We ran r2SCAN+U on Sr2NiAsO6 (Fm-3m) and found that its average Bader charge of Sr is 1.63 e, its average Bader charge of Ni is 1.43 e, its average Bader charge of As is 2.92 e and its average Bader charge of O is -1.27 e.

We ran r2SCAN+U+rVV10 on monoclinic MnBr2·2H2O (C2/m, no. 12) and found that its n(Mn 3d) per atom summed over filled states is 5.2, its Mn 3d-band center vs. VBM (occupied states) is -2.64 eV, its n(O 2p) per atom summed over filled states is 5.1, its O 2p-band center vs. VBM (occupied states) is -5.27 eV, its n(H 1s) per atom summed over filled states is 0.4 and its H 1s-band center vs. VBM (occupied states) is -8.00 eV.

When Cr4AlSiC2 (P-6m2) is calculated with r2SCAN, the zz component of the C electric-field-gradient tensor in its principal axis system is 0.58 ×10²¹ V/m² and the quadrupole asymmetry parameter for carbon is 0.42.

When orthorhombic AuIn2Te (Pmn21, no. 31) is calculated with r2SCAN+rVV10, the CIELAB lightness L* is 81, the a* value is -3, the CIELAB yellow-blue coordinate b* is 1 and the CIE 1976 a,b chroma is 3.

When orthorhombic HfAlGe (Cmcm, no. 63) is calculated with r2SCAN (remark: metallic, and in good metals electrons carry most of the heat), the K/G is 1.68, the longitudinal wave velocity is 4.87 km/s, the transverse wave speed c_T is 2.80 km/s, the average elastic wave velocity v_m is 3.11 km/s, the Debye characteristic temperature is 356 K and the amorphous limit of the lattice thermal conductivity is 0.86 W/m·K.

When π-SnS (P213) is calculated with r2SCAN+rVV10, the single-crystal elastic constant C11 is 56.1 GPa, the single-crystal elastic constant C12 is 12.3 GPa and the single-crystal elastic constant C44 is 14.6 GPa.

We ran r2SCAN on cubic Au2Bi (Fd-3m, no. 227) and found that its ε′(633 nm) is 5.5 and its imaginary relative permittivity (2nk) at 633 nm is 22.

When orthorhombic NdIrIn2 (Cmcm, no. 63) is calculated with r2SCAN, the electronic DOS at the Fermi energy is 0.61 per eV per atom.

We ran r2SCAN+rVV10 on trigonal SrCaAu2Sb2 (P-3m1, no. 164) and found that its bulk modulus B is 59 GPa.

When perovskite SmCrO3 is calculated with r2SCAN+U shifted to the HSE06 gap, the long-wavelength index of refraction is 2.12, the electronic part of the relative permittivity (ε_el) is 4.51, the 589 nm refractive index is 2.17, the Δn(λ → ∞) is 0.026, the refractive-index anisotropy at 589 nm is 0.029 and the Abbe number V_d is 37.

We ran r2SCAN on hexagonal HfMnGa (P63/mmc, no. 194) and found that its magnitude of the Mn spin magnetic moment with spin-orbit coupling is 3.50 μ_B.

We ran r2SCAN+U on Mn3Sn(PO4)4 (Pm) and found that its shear elastic modulus is 40.6 GPa, its elastic modulus is 93.9 GPa, its Poisson ratio is 0.16, its crystal density is 3.84 g/cm^3, its bulk modulus (K) is 45.1 GPa and its universal elastic anisotropy (A_U) is 0.84.

We ran r2SCAN on tetragonal InGe2NbO8 (I-4m2, no. 119) and found that its distance between the nearest germanium and oxygen atoms is 1.75 Å, its distance between the nearest niobium and oxygen atoms is 2.04 Å and its distance between the nearest indium and oxygen atoms is 2.13 Å.

We ran r2SCAN on Sc4Ni2ZnGa (R-3m) and found that its interband ε_2 at 3 eV is 12 and its interband ε_2 at 5 eV is 7.9.

We ran r2SCAN+rVV10 on luzonite-type In3GaAs4 (P-43m, no. 215) and found that its single-crystal elastic constant C11 is 91.1 GPa, its single-crystal elastic constant C12 is 49.1 GPa and its single-crystal elastic constant C44 is 42.3 GPa.

We ran r2SCAN on cubic DyRuGa3 (Pm-3m, no. 221) and found that its volume-normalised absorption cross-section of a small spherical particle in water over 400–700 nm is 13 μm²/μm³ and its volume-normalised absorption cross-section of a small spherical particle in water over 700–1350 nm is 4.5 μm²/μm³.

When monoclinic KLiMg2Br6 (C2/c, no. 15) is calculated with r2SCAN+rVV10 shifted to the HSE06 gap, the long-wavelength index of refraction is 1.66, the electronic part of the relative permittivity (ε_el) is 2.77, the 589 nm refractive index is 1.69, the Δn(λ → ∞) is 0.010, the refractive-index anisotropy at 589 nm is 0.010 and the Abbe number V_d is 37.

We ran r2SCAN+rVV10 on CuPt2Te4 (Cmmm) and found that its Bader volume averaged over Cu sites is 17.1 Å3, its Bader volume averaged over Pt sites is 20.7 Å3 and its Bader volume averaged over Te sites is 28.7 Å3.

When rhombohedral FeIr2Al4 (R-3m, no. 166) is calculated with r2SCAN, the PDOS(E_F) of iron 3d orbitals per eV per atom of Fe is 0.96, the PDOS(E_F) of iridium 5d orbitals per eV per atom of Ir is 0.26 and the PDOS(E_F) of aluminum 3p orbitals per eV per atom of Al is 0.17.

When monoclinic FeCr2O8(NO2) (C2/m, no. 12) is calculated with r2SCAN+U+rVV10 (remark: elastically unstable), the single-crystal elastic constant C46 is 11.3 GPa.

When trigonal BaSrCu3 (P3m1, no. 156) is calculated with r2SCAN+rVV10, the n(Ba 5p) per atom summed over filled states is 6.0, the band center ε_5p − E_F of occupied Ba states is -14.23 eV, the n(Cu 3d) per atom summed over filled states is 9.8 and the band center ε_3d − E_F of occupied Cu states is -2.99 eV.

We ran r2SCAN on rhombohedral MgRh2Zn2Ga2 (R-3m, no. 166) and found that its Bader volume averaged over Mg sites is 5.2 Å3, its Bader volume averaged over Rh sites is 20.5 Å3, its Bader volume averaged over Zn sites is 14.1 Å3 and its Bader volume averaged over Ga sites is 15.1 Å3.

When C14H14Cl2N4Pb (P2/c) is calculated with r2SCAN+rVV10, the CB effective mass m_n* within the layers is 12 m_e, the electron DOS effective mass is 8.4 m_e, the conduction band effective density of states N_c at room temperature is 6.1e+20 cm^-3, the ΔE to next CB is 0.00 eV, the m_h* is 5.6 m_e and the in-plane hole effective mass is 5.1 m_e.

When tetragonal Sr2Pd4SnBi3 (P-4m2, no. 115) is calculated with r2SCAN+rVV10, the zz component of the Sr electric-field-gradient tensor in its principal axis system is -0.88 ×10²¹ V/m², the quadrupole asymmetry parameter for strontium is 0.74, the absolute value of eQV_zz/h at the strontium nucleus is 6.47 MHz, the highest Sr NQR frequency is 1.03 MHz, the zz component of the Sn electric-field-gradient tensor in its principal axis system is -13.2 ×10²¹ V/m² and the quadrupole asymmetry parameter for tin is 0.00.

When Pt8Ga (I4/mmm) is calculated with r2SCAN, the shear elastic modulus is 65.1 GPa, the elastic modulus is 180 GPa, the Poisson ratio is 0.38, the crystal density is 19.9 g/cm^3, the bulk modulus (K) is 260 GPa and the universal elastic anisotropy (A_U) is 0.52.

We ran r2SCAN on orthorhombic AgAu6Zn5 (Cmmm, no. 65) and found that its interband ε_2 at 3 eV is 8.1 and its interband ε_2 at 5 eV is 3.9.

When cubic ZnTa2N4 (Fd-3m, no. 227) is calculated with r2SCAN, the energy separation ΔE to the next valence band is 0.00 eV.

When PbMn2Br6 (C2/m) is calculated with r2SCAN+U+rVV10, the Bader volume averaged over Pb sites is 24.9 Å3, the Bader volume averaged over Mn sites is 12.5 Å3 and the Bader volume averaged over Br sites is 36.1 Å3.

We ran r2SCAN on cubic V6CrSi (Pm-3, no. 200) and found that its bulk modulus B is 186 GPa.

When triclinic C14H18Cl2N2Pd (P-1, no. 2) is calculated with r2SCAN+rVV10 shifted to the HSE06 gap, the real part of the refractive index at 589 nm with the electric field 27° off the b axis is 1.69, the RI at 589 nm (51° from the c axis) is 1.83 and the index of refraction at 589 nm along a principal axis tilted 38° from a is 1.90.

We ran r2SCAN on monoclinic SrZnIn (C2/m, no. 12) and found that its PDOS(E_F) of strontium 4d orbitals per eV per atom of Sr is 0.60, its PDOS(E_F) of zinc 3d orbitals per eV per atom of Zn is 0.008, its PDOS(E_F) of indium 5s orbitals per eV per atom of In is 0.037 and its PDOS(E_F) of indium 5p orbitals per eV per atom of In is 0.64.

We ran r2SCAN on tetragonal TiNbVZn (P4mm, no. 99) and found that its distance between the nearest niobium and vanadium atoms is 2.69 Å and its distance between the nearest titanium and zinc atoms is 2.73 Å.